DFT results

| compound | space group | functional | nearest neighbours (Pu–O) [Å] | nearest neighbours (Li–O) [Å] | nearest neighbours (Rb–O) [Å] |
|---|---|---|---|---|---|
| rubidium lithium plutonium oxide Rb4LiPu3O12 | Fmm2, #42 | r2SCAN meta-GGA | 1.83 | 2.02 | 2.96 |